Compound & Space group & System & Functional & Remark & Result \\
\hline
α-cristobalite SiO2(101) with 4.9 single silanols per nm² & - & band of the bend of OH bonded to Si (mixed with the symmetric Si-O stretch of OH bonded to Si; the 6th highest in wavenumber of 6 such; one mode per cell) at the reacting site before the step Si-O-H* + HfCl4 → Si-O-HfCl3* + HCl (earlier: SiCl4 binds at O-H and loses Cl as HCl, then H2O replaces the grafted group's Cl with OH, releasing HCl (three times)), 1.6 nm² cell & r2SCAN+rVV10 & - & participation of the named motion in the band 48 % \\
H/Si0.5Ge0.5(100)-(2×1) at a coverage of one H on each dimer atom & - & etch step (*Ge)2(*SiH)Ge• + COF2(g) → (*Ge)2(*SiH)GeF + COF(g) (the dangling bond taking F from COF2), simulation box with 1.22 nm² in-plane area & HSE06-D3(BJ)//r2SCAN+rVV10 & its k-points omit Γ, so the gap may be too wide; one random arrangement of the alloy & calculated thin-slab energy gap before the reaction step, taking surface states into account 1.23 eV; vacuum-referenced highest occupied eigenvalue of the slab prior to the step -5.16 eV; LUMO level of the slab before the etch step (E_vac = 0) -3.93 eV; calculated transition-state bandgap of the thin slab with surface states 1.05 eV; calculated electronic gap of the thin product slab (surface states included, no gas-phase products present) 2.04 eV; slab HOMO energy vs. vacuum after reaction, with any gas-phase product removed -5.60 eV \\
an O vacancy with added H near the interface of amorphous HfO2 on amorphous Al2O3 & - & 1.9 Å into the amorphous Al2O3 from interface 1 & HSE06 & one site in one model; the passivant doesn't stay bonded at the defect; this method missed its lab check & E_t − E_v (+3/+1), a-HfO2 2.96 eV \\
a-Al2O3 with 7.2 surface OH sites per nm² & - & band of the O-H stretch of hydrogen-bonded OH bonded to two Al (the lower in wavenumber of 2 such; one mode per cell) at the reacting site after the step O-H* + HfCl4 → O-HfCl3* + HCl, computational cell 1.1 nm² in area & rev-vdW-DF2 & one small patch, and a learned potential made the glass; other bonds also changed, which the equation doesn't show; the product may have lower forms & average bond length for the stretching mode 1.026 Å \\
wurtzite BeO & P63mc & F on O's site, net spin 1 μB at charge -2 and 0 μB at charge -3, in a metastable form at charge -2 & HISS + one-dimensional multiphonon theory with HSE06 coupling & it has rearranged away from the named sites; one charge is never the lowest (negative U); one vibration describes it poorly; the repulsion is overstated; depends on where the coupling is taken; such values missed their lab check badly, and real capture can be far faster & direct multiphonon-emission cross section for conduction-band electron capture at room temperature, q = -2 2.8e-20 cm² \\
non-crystalline In–Ga–Zn oxide with [In]:[Ga]:[Zn] = 2:1:3 & - & O atom (of a hydroxyl; neighbours Zn at 2.01 Å (which has 4 O), Ga at 2.19 Å (5 O), In at 2.21 Å (6 O); H at 0.980 Å; 0.98 Å from the defect) at interstitial H (charge +1; as a hydroxyl; nearest metals Zn at 2.3 Å, In at 2.3 Å, Zn at 2.4 Å, Ga at 2.7 Å and Zn at 3.0 Å), 1 eV smearing, energy calibration from the experimental ZnO peak position & r2SCAN with a full core hole & not checked against measurements; a learned potential made the glass & O K-edge absorption cross section at the 1st of 3 peaks 0.97 Mb; O K-edge XANES peak height (absolute cross section, 2nd of 3 peaks) 1.03 Mb; O K-edge XANES peak cross-section (peak 3 of 3) 0.45 Mb \\
CH3N adsorbed on Al/Ru-terminated RuAl(110) & - & - & optB88-vdW//rev-vdW-DF2 & the same calculation in rev-vdW-DF2 missed its lab check & formation energy relative to CH4(g), NH3(g) and H2(g) 0.10 eV \\
HfZrO4 (HZO) & Pc & Si substituting for Hf (Si_Hf), overall spin moment 0 μB when the defect charge is 0, 1 μB when it is -1, metastable arrangement when it is -1 & HSE06 & it has rearranged away from the named sites; such energies were too low in their lab check & vertical defect-to-conduction-band transition energy, initial charge -1 1.43 eV \\
bare Pd(111) & - & O atom (in CO; bonded to C) of reacted Mo(CO)6 (split into C5MoO5 (on Pd) and CO (on Pd)), coverage 0.95 per nm² & r2SCAN+rVV10 & other products may be lower & O-C bond distance 1.17 Å; perpendicular height above the outermost heavy atom of the adsorbate-free substrate 2.6 Å \\
wurtzite aluminum nitride & - & O-O pair (O_N–O_N), -1 charge state, S = 1/2, symmetry close to C1 & PBEsol on HSE06 geometries & this charge is never the stable one & total aluminum spin population 0.67 electrons; total nitrogen spin population 0.30 electrons; total oxygen spin population 0.03 electrons \\
bare Ta(110) & - & ordered monolayer of the carboxylic acid C12H24O3 (R-COOH → RCOO* + ½ H2, R = 11-hydroxyundecyl) & r2SCAN+rVV10 on rev-vdW-DF2 geometries & this kind of calculation missed its lab check; at one density or more, a carboxylate has bent over, and binds through its carbon too & surface density that minimises the energy per adsorbed molecule (3.72, 4.35 and 5.21 compared) 3.72 molecules/nm² \\
RuSi (ruthenium monosilicide) & Pm-3m & Na substituting for Si (Na_Si) & RPBE on r2SCAN geometries & not checked against measurements; may not be converged with the cell's size & solution energy of Na relative to bulk Na and bulk Si 1.60 eV \\
non-crystalline In–Ga–Zn oxide with [In]:[Ga]:[Zn] = 1:4:1 & - & Zn atom (bonded to 5 O; 2.56 Å from the defect) at an O vacancy holding two H (charge +2; as one H on metal and a hydroxyl; the missing O was bonded to 3 Ga and 1 Zn; nearest metals Ga at 1.8 Å, Ga at 2.0 Å, Ga at 2.4 Å, Zn at 2.7 Å and Ga at 3.5 Å) & r2SCAN & such values missed their lab check; a learned potential made the glass; the sign means little, as η is near 1 & nuclear quadrupole coupling constant C_Q of ⁶⁷Zn 19.9 MHz; EFG asymmetry parameter η 0.99 \\
Si vacancy near the interface of nitrided SiO2 on Si(110) & - & Δz = 8.4 Å into Si from interface 1, site with coordination 4 (all Si) & HSE06 & one site in one model; this method missed its lab check & Fermi contact coupling of 29Si at the atom carrying the most spin, charge state +1 -268.9 MHz \\
bixbyite In2O3 & Ia-3 & Mo on In's site, charge +2, spin 1/2, on the In site with 6 O at a mean 2.19 Å, about C2 symmetry, nucleus: In with 6 O at 2.16 to 2.31 Å, 3.82 Å from the atom with the most spin, mean of 2 alike & PBEsol on HSE06 geometries & rough, as it's sensitive to the k-mesh; the isotropic part lacks core polarization & indium-115 isotropic HFC constant 6.95 MHz; b(¹¹⁵In) (A∥ = a + 2b) 0.59 MHz \\
gaseous Hf(OtBu)2 & - & name: bis(tert-butoxo)hafnium & binary-encounter-Bethe (BEB) theory on G0W0 levels//ωB97X-D3(BJ) & not checked against measurements & Maxwellian electron-impact ionization rate coefficient at T_e = 2 eV 2.7e-15 m³/s; Maxwellian electron-impact ionization rate coefficient at T_e = 3 eV 1.2e-14 m³/s; Maxwellian electron-impact ionization rate coefficient at T_e = 5 eV 5.7e-14 m³/s; Maxwellian electron-impact ionization rate coefficient at T_e = 10 eV 2.5e-13 m³/s \\
missing oxygen atom in amorphous In-Ga-Zn oxide with In, Ga and Zn in the atomic ratio 3:1:1 & - & S3 (168-atom structural model) & HISS + transition-state theory with r2SCAN prefactors & a learned potential made the glass; not checked against measurements & log₁₀ D_eff (cm² s⁻¹) at 100 °C, accounting for trapping in charge state 0, with the Fermi level at the conduction-band minimum -22.5 \\
BH2 adsorbed on Cl-precovered Ru(0001) with 6.9 Cl atoms per nm² & - & slab area 1.02 × 10⁻¹⁴ cm² per cell & rev-vdW-DF2 & - & shortest B-Ru distance (adsorbate B, surface Ru) 2.12 Å; shortest H-Ru distance (adsorbate H, surface Ru) 1.71 Å; maximum B–H bond distance in the adsorbate 1.39 Å \\
clean TiN(100) & - & Co atom (in C11H10Co2O5; bonded to 5 C and Co) of the adsorbed product of the step CCTBA → CO* + C11H10Co2O5* (CCTBA dissociates at its Co-C bond), surface concentration Γ = 0.86 nm⁻² & PBEsol ΔSCF on r2SCAN+rVV10 geometries & its lab check passed, but had no case like this; its calibration, in a metal, may not carry over; the product may have lower forms; a charge-transfer final state, so the main line may lie higher; less sure for a transition metal in a compound & Co 2p3/2 binding energy (referenced to the Fermi level, calibrated to one measured line) 780.10 eV \\
non-crystalline In–Ga–Zn oxide with [In]:[Ga]:[Zn] = 5:1:6 & - & O atom (bonded to 2 In and 1 Zn; 3.20 Å from the defect) at interstitial H (charge -1; as a hydroxyl; nearest metals Zn at 2.4 Å, In at 2.4 Å, Zn at 2.4 Å, In at 2.5 Å and Zn at 2.9 Å) & HSE06 on r2SCAN geometries & such values missed their lab check; a learned potential made the glass; the structure isn't a minimum in HSE06; it may ionize in a larger cell; metals trap two of the electrons, and in HSE06 such forms are almost never as stable as charge +1 & NQCC C_Q for ¹⁷O 4.83 MHz \\
the gas-phase ligand exchange WCl6 + GeH4 → WHCl5 + GeH3Cl & - & - & ωB97X-D3(BJ) & - & length of the reacting W–Cl bond in the first reactant 2.27 Å; BO_Mayer(W–Cl) of the reacting bond in reactant 1 1.17; atomic charge of W in the first reactant from Hirshfeld population analysis 0.57 e; length of the reacting Ge–H bond in the second reactant 1.53 Å; Mayer's bond order for the reacting germanium-hydrogen bond in the second-listed reactant 0.96; Ge Hirshfeld charge (reactant 2) 0.24 e \\
a-GaZnO (Ga:Zn = 1:2) & - & O atom (neighbours Zn at 1.94 Å (which has 4 O), Ga at 1.95 Å (5 O), Zn at 2.00 Å (5 O), Zn at 2.06 Å (5 O)), no defects, quench #3, broadening = 1 eV, energy calibrated to expt. ZnO peak & r2SCAN with a full core hole & such values missed their lab check; a learned potential made the glass & oxygen K-edge XAS onset (0.25 Mb cross-section threshold) 532.41 eV; intensity-weighted mean energy of the O K-edge absorption (528–548 eV) 538.89 eV; location of the 1st of 2 maxima in the O K-edge absorption cross-section 535.0 eV; energy of the 2nd of 2 peaks in the O K-edge XANES 540.9 eV \\
non-crystalline In–Ga–Zn oxide with [In]:[Ga]:[Zn] = 1:3:6 & - & O atom (neighbours Zn at 1.92 Å (which has 4 O), Zn at 1.92 Å (4 O), Zn at 1.96 Å (4 O), In at 2.15 Å (6 O); 2.64 Å from the defect) at an O vacancy (charge +2; the missing O was bonded to 1 Ga and 2 Zn; nearest metals Zn at 2.3 Å, Zn at 2.4 Å, Ga at 2.5 Å, Zn at 2.9 Å and Ga at 3.0 Å) & LAK ΔSCF on r2SCAN geometries & not checked against measurements; a learned potential made the glass; without the cell's charged background, about 0.2 eV higher per unit of positive charge & O 1s core-level binding energy shift relative to the O average in the defect-free film 0.16 eV \\
m-phase HfO2(001) on an amorphous SiO2 layer & - & Hf atom (bonded to 6 O at 2.10 to 2.60 Å and 1 Hf at 3.56 Å; 1.8 Å from the defect's centre; 6.4 Å into the monoclinic HfO2 from the other interface) at an O vacancy (charge -2; 5.9 Å into the monoclinic HfO2 from the interface) in a stack & HSE06 & one small model of the interface & IAO-derived net atomic charge q(Hf) in the ground state 1.06 e \\